Compound  System  Functional  Remark  Result
Ru(cyclo[C(CH(CH3)2)CHCHC(CH2)CHCH])(chd) adsorbed on Ru(0001)  chd: 1,3-cyclohexadiene  optB88-vdW//rev-vdW-DF2  the same calculation in rev-vdW-DF2 missed its lab check  formation energy (against Ru(s), CH4(g) and H2(g)) 12.01 eV
MoO on Si-terminated tetragonal MoSi2(112)  -  rev-vdW-DF2  this method missed its lab check  formation energy (against Mo(s), H2O(g) and H2(g)) -0.62 eV
Cp adsorbed on Rh(211)  -  r²SCAN+rVV10//rev-vdW-DF2  the same calculation in rev-vdW-DF2 missed its lab check; the slab's lower magnetic state isn't used  formation energy (against CH4(g) and H2(g)) 3.93 eV
oxygen vacancy occupied by two hydrogen atoms in low-density amorphous InGaZnO4 (5.53 g/cm³)  averaged over sites, Fermi level at EC, chemical potentials from ½O2 and ½H2  DD-PBE0  a learned potential made the glass; not checked against measurements  formation energy (charge +2) 3.65 eV; formation energy (charge 0) 3.46 eV